Calculations on NbMoN (P4/nmm) (spin-orbit: if heavy) with phonons alone in r2SCAN, at 300 K yield a phonon-limited resistivity at 300 K in r2SCAN, with any correction for spin-orbit coupling of 13.66 μΩ cm and a mean free path of electrons at 300 K in r2SCAN, with any correction for spin-orbit coupling of 12.5 nm.
Calculations on MgTi3N4 (R-3m) (spin-orbit: if heavy) with phonons alone in r2SCAN, at 300 K yield a phonon-limited resistivity at 300 K in r2SCAN, with any correction for spin-orbit coupling of 65.50 μΩ cm and a mean free path of electrons at 300 K in r2SCAN, with any correction for spin-orbit coupling of 3.0 nm.
Calculations on SrPtAl4Si2 (P4/mmm) (spin-orbit: if heavy) with the Boltzmann equation for a metal (on r2SCAN's electron-phonon coupling, with PBEsol's spin-orbit correction) yield a phonon-limited resistivity at 300 K in r2SCAN, with any correction for spin-orbit coupling of 30.75 μΩ cm, a phonon-limited resistivity at 300 K along the best direction of 26.71 μΩ cm, a ratio of the highest to the lowest resistivity by direction of 1.65, a mean free path of electrons at 300 K in r2SCAN, with any correction for spin-orbit coupling of 12.2 nm, a Drude lifetime of the electrons at 300 K in r2SCAN, with any correction for spin-orbit coupling of 16.3 fs and a resistivity at 300 K of a square wire 8 nm wide in r2SCAN, with any correction for spin-orbit coupling of 63.4 μΩ cm.
Calculations on Zr2ZnSi2As2 (P-4m2) (spin-orbit: if heavy) with phonons alone in r2SCAN, at 300 K yield a phonon-limited resistivity at 300 K in r2SCAN, with any correction for spin-orbit coupling of 22.01 μΩ cm and a mean free path of electrons at 300 K in r2SCAN, with any correction for spin-orbit coupling of 15.7 nm.
Calculations on RbY4BiTe4 (R3m) (spin-orbit: if heavy) with the Boltzmann equation for a metal (on r2SCAN's electron-phonon coupling, with PBEsol's spin-orbit correction) yield a phonon-limited resistivity at 300 K in r2SCAN, with any correction for spin-orbit coupling of 67.42 μΩ cm, a phonon-limited resistivity at 300 K along the best direction of 45.26 μΩ cm, a ratio of the highest to the lowest resistivity by direction of 70.41, a mean free path of electrons at 300 K in r2SCAN, with any correction for spin-orbit coupling of 4.8 nm, a Drude lifetime of the electrons at 300 K in r2SCAN, with any correction for spin-orbit coupling of 8.5 fs and a resistivity at 300 K of a square wire 8 nm wide in r2SCAN, with any correction for spin-orbit coupling of 61.2 μΩ cm.
With the Boltzmann equation for a metal (on r2SCAN's electron-phonon coupling, with PBEsol's spin-orbit correction), we obtain for BiIn4Te3 (Pm-3m) (spin-orbit: if heavy) a phonon-limited resistivity at 300 K in r2SCAN, with any correction for spin-orbit coupling of 24.04 μΩ cm, a phonon-limited resistivity at 300 K along the best direction in r2SCAN, with any correction for spin-orbit coupling of 24.04 μΩ cm, a ratio of the highest to the lowest resistivity by direction in r2SCAN, with any correction for spin-orbit coupling of 1.00, a mean free path of electrons at 300 K in r2SCAN, with any correction for spin-orbit coupling of 6.7 nm, a Drude lifetime of the electrons at 300 K in r2SCAN, with any correction for spin-orbit coupling of 6.2 fs and a resistivity at 300 K of a square wire 8 nm wide in r2SCAN, with any correction for spin-orbit coupling of 34.9 μΩ cm.
With the Boltzmann equation for a metal (on r2SCAN's electron-phonon coupling, with PBEsol's spin-orbit correction), we obtain for Cu2ZnBeTe4 (I-42m) (spin-orbit: if heavy) a phonon-limited resistivity at 300 K in r2SCAN, with any correction for spin-orbit coupling of 32.54 μΩ cm, a phonon-limited resistivity at 300 K along the best direction in r2SCAN, with any correction for spin-orbit coupling of 28.92 μΩ cm, a ratio of the highest to the lowest resistivity by direction in r2SCAN, with any correction for spin-orbit coupling of 1.50, a mean free path of electrons at 300 K in r2SCAN, with any correction for spin-orbit coupling of 7.1 nm, a Drude lifetime of the electrons at 300 K of 13.4 fs and a resistivity at 300 K of a square wire 8 nm wide in r2SCAN, with any correction for spin-orbit coupling of 49.2 μΩ cm.
With phonons alone in r2SCAN, at 300 K, we obtain for Sc5MgB4N4 (R-3m) (spin-orbit: if heavy) a phonon-limited resistivity at 300 K in r2SCAN, with any correction for spin-orbit coupling of 33.75 μΩ cm and a mean free path of electrons at 300 K in r2SCAN, with any correction for spin-orbit coupling of 13.4 nm.
With phonons alone in r2SCAN, at 300 K, we obtain for ordered ScSe0.5S0.5 (P63/mmc) (spin-orbit: if heavy) a phonon-limited resistivity at 300 K in r2SCAN, with any correction for spin-orbit coupling of 42.93 μΩ cm and a mean free path of electrons at 300 K in r2SCAN, with any correction for spin-orbit coupling of 7.8 nm.
With phonons alone in r2SCAN, at 300 K, we obtain for SrLaSe2 (P4/mmm) (spin-orbit: if heavy) a phonon-limited resistivity at 300 K in r2SCAN, with any correction for spin-orbit coupling of 20.26 μΩ cm and a mean free path of electrons at 300 K in r2SCAN, with any correction for spin-orbit coupling of 11.2 nm.
With phonons alone in r2SCAN, at 300 K, we obtain for Ca3AsSe (P3m1) (spin-orbit: if heavy) a phonon-limited resistivity at 300 K in r2SCAN, with any correction for spin-orbit coupling of 154.07 μΩ cm and a mean free path of electrons at 300 K in r2SCAN, with any correction for spin-orbit coupling of 4.2 nm.
Calculations on alpha-Ga (spin-orbit: if heavy) with phonons alone in r2SCAN, at 300 K yield a phonon-limited resistivity at 300 K in r2SCAN, with any correction for spin-orbit coupling of 13.90 μΩ cm and a mean free path of electrons at 300 K in r2SCAN, with any correction for spin-orbit coupling of 14.6 nm.
With phonons alone in r2SCAN, at 300 K, we obtain for Cu3SeS2 (Imm2) (spin-orbit: if heavy) a phonon-limited resistivity at 300 K in r2SCAN, with any correction for spin-orbit coupling of 22.05 μΩ cm and a mean free path of electrons at 300 K in r2SCAN, with any correction for spin-orbit coupling of 4.8 nm.
Calculations on Y4ZrRh2N (C2/c) (spin-orbit: if heavy) with phonons alone in r2SCAN, at 300 K yield a phonon-limited resistivity at 300 K in r2SCAN, with any correction for spin-orbit coupling of 136.20 μΩ cm and a mean free path of electrons at 300 K in r2SCAN, with any correction for spin-orbit coupling of 2.4 nm.
With phonons alone in r2SCAN, at 300 K, we obtain for MgCoGa4 (Pmma) (spin-orbit: if heavy) a phonon-limited resistivity at 300 K in r2SCAN, with any correction for spin-orbit coupling of 18.56 μΩ cm and a mean free path of electrons at 300 K in r2SCAN, with any correction for spin-orbit coupling of 12.8 nm.
Calculations on SrHf2N3 (P-3m1) (spin-orbit: if heavy) with the Boltzmann equation for a metal (on r2SCAN's electron-phonon coupling, with PBEsol's spin-orbit correction) yield a phonon-limited resistivity at 300 K in r2SCAN, with any correction for spin-orbit coupling of 25.28 μΩ cm, a phonon-limited resistivity at 300 K along the best direction of 23.49 μΩ cm, a ratio of the highest to the lowest resistivity by direction of 1.27, a mean free path of electrons at 300 K in r2SCAN, with any correction for spin-orbit coupling of 7.0 nm, a Drude lifetime of the electrons at 300 K in r2SCAN, with any correction for spin-orbit coupling of 8.3 fs and a resistivity at 300 K of a square wire 8 nm wide in r2SCAN, with any correction for spin-orbit coupling of 41.0 μΩ cm.
With phonons alone in r2SCAN, at 300 K, we obtain for Cu3Al (I4/mmm) (spin-orbit: if heavy) a phonon-limited resistivity at 300 K in r2SCAN, with any correction for spin-orbit coupling of 4.31 μΩ cm and a mean free path of electrons at 300 K in r2SCAN, with any correction for spin-orbit coupling of 17.9 nm.
Calculations on Sc3Se4 (R-3m) (spin-orbit: if heavy) with phonons alone in r2SCAN, at 300 K yield a phonon-limited resistivity at 300 K in r2SCAN, with any correction for spin-orbit coupling of 120.71 μΩ cm and a mean free path of electrons at 300 K in r2SCAN, with any correction for spin-orbit coupling of 3.1 nm.
With phonons alone in r2SCAN, at 300 K, we obtain for In4AsSe (P-3m1) (spin-orbit: if heavy) a phonon-limited resistivity at 300 K in r2SCAN, with any correction for spin-orbit coupling of 26.66 μΩ cm and a mean free path of electrons at 300 K in r2SCAN, with any correction for spin-orbit coupling of 8.7 nm.
Calculations on Be12BC5 (P-3m1) (spin-orbit: if heavy) with phonons alone in r2SCAN, at 300 K yield a phonon-limited resistivity at 300 K in r2SCAN, with any correction for spin-orbit coupling of 23.51 μΩ cm and a mean free path of electrons at 300 K in r2SCAN, with any correction for spin-orbit coupling of 21.0 nm.
Calculations on Zr3RuC (P4/mmm) (spin-orbit: if heavy) with phonons alone in r2SCAN, at 300 K yield a phonon-limited resistivity at 300 K in r2SCAN, with any correction for spin-orbit coupling of 49.95 μΩ cm and a mean free path of electrons at 300 K in r2SCAN, with any correction for spin-orbit coupling of 3.2 nm.
With the Boltzmann equation for a metal (on r2SCAN's electron-phonon coupling, with PBEsol's spin-orbit correction), we obtain for Lu3Ge2Si2 (Immm) (spin-orbit: if heavy) a phonon-limited resistivity at 300 K in r2SCAN, with any correction for spin-orbit coupling of 34.84 μΩ cm, a phonon-limited resistivity at 300 K along the best direction in r2SCAN, with any correction for spin-orbit coupling of 22.51 μΩ cm, a ratio of the highest to the lowest resistivity by direction in r2SCAN, with any correction for spin-orbit coupling of 2.69, a mean free path of electrons at 300 K in r2SCAN, with any correction for spin-orbit coupling of 8.6 nm, a Drude lifetime of the electrons at 300 K of 13.1 fs and a resistivity at 300 K of a square wire 8 nm wide in r2SCAN, with any correction for spin-orbit coupling of 40.6 μΩ cm.
Calculations on AlB2 (P6/mmm) (spin-orbit: if heavy) with phonons alone in r2SCAN, at 300 K yield a phonon-limited resistivity at 300 K in r2SCAN, with any correction for spin-orbit coupling of 3.96 μΩ cm and a mean free path of electrons at 300 K in r2SCAN, with any correction for spin-orbit coupling of 27.3 nm.
With phonons alone in r2SCAN, at 300 K, we obtain for BaB3C12N3H (P-6) (spin-orbit: if heavy) a phonon-limited resistivity at 300 K in r2SCAN, with any correction for spin-orbit coupling of 11.08 μΩ cm and a mean free path of electrons at 300 K in r2SCAN, with any correction for spin-orbit coupling of 30.2 nm.
With phonons alone in r2SCAN, at 300 K, we obtain for TiCu4Si (Cmcm) (spin-orbit: if heavy) a phonon-limited resistivity at 300 K in r2SCAN, with any correction for spin-orbit coupling of 11.08 μΩ cm and a mean free path of electrons at 300 K in r2SCAN, with any correction for spin-orbit coupling of 13.5 nm.
Calculations on LiZr2Ge2 (P4/mbm) (spin-orbit: if heavy) with phonons alone in r2SCAN, at 300 K yield a phonon-limited resistivity at 300 K in r2SCAN, with any correction for spin-orbit coupling of 61.25 μΩ cm and a mean free path of electrons at 300 K in r2SCAN, with any correction for spin-orbit coupling of 5.3 nm.
Calculations on Mo3N2 (R-3m) (spin-orbit: if heavy) with phonons alone in r2SCAN, at 300 K yield a phonon-limited resistivity at 300 K in r2SCAN, with any correction for spin-orbit coupling of 33.49 μΩ cm and a mean free path of electrons at 300 K in r2SCAN, with any correction for spin-orbit coupling of 2.8 nm.
With phonons alone in r2SCAN, at 300 K, we obtain for Mg2In (P-62m) (spin-orbit: if heavy) a phonon-limited resistivity at 300 K in r2SCAN, with any correction for spin-orbit coupling of 13.20 μΩ cm and a mean free path of electrons at 300 K in r2SCAN, with any correction for spin-orbit coupling of 11.6 nm.
With phonons alone in r2SCAN, at 300 K, we obtain for Ca3YPd4 (Im-3m) (spin-orbit: if heavy) a phonon-limited resistivity at 300 K in r2SCAN, with any correction for spin-orbit coupling of 8.45 μΩ cm and a mean free path of electrons at 300 K in r2SCAN, with any correction for spin-orbit coupling of 23.2 nm.
With the Boltzmann equation for a metal (on r2SCAN's electron-phonon coupling, with PBEsol's spin-orbit correction), we obtain for Ra2N (R-3m) (spin-orbit: if heavy) a phonon-limited resistivity at 300 K in r2SCAN, with any correction for spin-orbit coupling of 49.50 μΩ cm, a phonon-limited resistivity at 300 K along the best direction of 35.82 μΩ cm, a ratio of the highest to the lowest resistivity by direction of 5.85, a mean free path of electrons at 300 K in r2SCAN, with any correction for spin-orbit coupling of 13.4 nm, a Drude lifetime of the electrons at 300 K in r2SCAN, with any correction for spin-orbit coupling of 21.6 fs and a resistivity at 300 K of a square wire 8 nm wide in r2SCAN, with any correction for spin-orbit coupling of 66.7 μΩ cm.
Calculations on Hf2PbC (P63/mmc) (spin-orbit: if heavy) with the Boltzmann equation for a metal (on r2SCAN's electron-phonon coupling, with PBEsol's spin-orbit correction) yield a phonon-limited resistivity at 300 K in r2SCAN, with any correction for spin-orbit coupling of 19.48 μΩ cm, a phonon-limited resistivity at 300 K along the best direction in r2SCAN, with any correction for spin-orbit coupling of 13.89 μΩ cm, a ratio of the highest to the lowest resistivity by direction in r2SCAN, with any correction for spin-orbit coupling of 7.14, a mean free path of electrons at 300 K in r2SCAN, with any correction for spin-orbit coupling of 7.6 nm, a Drude lifetime of the electrons at 300 K of 10.2 fs and a resistivity at 300 K of a square wire 8 nm wide in r2SCAN, with any correction for spin-orbit coupling of 22.6 μΩ cm.
Calculations on ScTi2B6 (P6/mmm) (spin-orbit: if heavy) with phonons alone in r2SCAN, at 300 K yield a phonon-limited resistivity at 300 K in r2SCAN, with any correction for spin-orbit coupling of 10.42 μΩ cm and a mean free path of electrons at 300 K in r2SCAN, with any correction for spin-orbit coupling of 17.2 nm.